DFT results

Compound  Case  Functional  Length of the H–B bond at the defect center in a supercell of 64 lattice sites with single-k-point sampling [Å]
cubic AsB  interstitial H atom, charge state 0, C_3v symmetry  RPBE at r²SCAN's lattice  1.209